Computed values

r2SCAN+rVV10 gives SnNpRb2Se4 [P2/m] a mean Bader charge (Rb) of 0.79 e, a mean Bader charge (Np) of 1.89 e, a mean Bader charge (Sn) of 0.98 e and a mean Bader charge (Se) of -1.11 e.
r²SCAN gives NaClF5 [Cmcm] a mean Bader charge (Na) of 0.93 e, a mean Bader charge (Cl) of 1.58 e and a mean Bader charge (F) of -0.50 e.
r²SCAN predicts that AlTa5 [Cmmm] has a mean Bader charge (Ta) of -0.01 e and a mean Bader charge (Al) of 0.04 e.
r²SCAN gives PdCo6Y12 [Im-3] a mean Bader charge (Y) of 1.22 e, a mean Bader charge (Co) of -1.82 e and a mean Bader charge (Pd) of -2.28 e.
r²SCAN predicts that In5RhYb [P4/mmm] has a mean Bader charge (Yb) of 1.27 e, a mean Bader charge (Rh) of -1.00 e and a mean Bader charge (In) of -0.05 e.
r2SCAN+U+rVV10 gives TiPbKCl6 [Cc] a mean Bader charge (K) of 0.88 e, a mean Bader charge (Pb) of 1.35 e, a mean Bader charge (Ti) of 1.92 e and a mean Bader charge (Cl) of -0.69 e.
r²SCAN predicts that Ni6Ca3P5 [Pmmn] has a mean Bader charge (Ca) of 1.37 e, a mean Bader charge (Ni) of 0.00 e and a mean Bader charge (P) of -0.83 e.
r2SCAN+U gives RbCaNpBr6 [P-31c] a mean Bader charge (Rb) of 0.88 e, a mean Bader charge (Ca) of 1.57 e, a mean Bader charge (Np) of 2.01 e and a mean Bader charge (Br) of -0.74 e.
r²SCAN gives Al2PtNi [P4/mmm] a mean Bader charge (Ni) of -1.72 e, a mean Bader charge (Pt) of -2.21 e and a mean Bader charge (Al) of 1.97 e.
r²SCAN gives La3Cu4Ga4 [Immm] a mean Bader charge (La) of 1.49 e, a mean Bader charge (Cu) of -0.69 e and a mean Bader charge (Ga) of -0.43 e.
r²SCAN gives Rh3MnTi2 [Cmmm] a mean Bader charge (Ti) of 1.51 e, a mean Bader charge (Mn) of 0.69 e and a mean Bader charge (Rh) of -1.23 e.
r2SCAN+rVV10 gives ZrYSb [P4/nmm] a mean Bader charge (Y) of 1.49 e, a mean Bader charge (Zr) of 0.57 e and a mean Bader charge (Sb) of -2.06 e.
r²SCAN predicts that LaSc3Pt2 [Pmc21] has a mean Bader charge (La) of 1.21 e, a mean Bader charge (Sc) of 1.47 e and a mean Bader charge (Pt) of -2.82 e.
r²SCAN gives Cr2MoV2 [R-3m] a mean Bader charge (V) of 0.52 e, a mean Bader charge (Mo) of -0.64 e and a mean Bader charge (Cr) of -0.20 e.
r²SCAN predicts that Cu3TaSe2S2 [Cmm2] has a mean Bader charge (Cu) of 0.42 e, a mean Bader charge (Ta) of 1.77 e, a mean Bader charge (Se) of -0.68 e and a mean Bader charge (S) of -0.83 e.
r²SCAN gives SnAlBa [P63/mmc] a mean Bader charge (Ba) of 1.21 e, a mean Bader charge (Al) of 0.61 e and a mean Bader charge (Sn) of -1.82 e.